When orthorhombic Y2Ge [Cmcm, orthorhombic] is calculated with r2SCAN meta-GGA, the plasma frequency is 1.63 eV, the Fermi velocity v_F (rms) is 3.27 ×10⁵ m/s, the interconnect figure of merit ρλ is 63.8 ×10⁻¹⁶ Ω m², the minimum plasma frequency is 1.42 eV, the largest principal plasma frequency is 1.80 eV and the best-axis ρλ is 51.2 ×10⁻¹⁶ Ω m².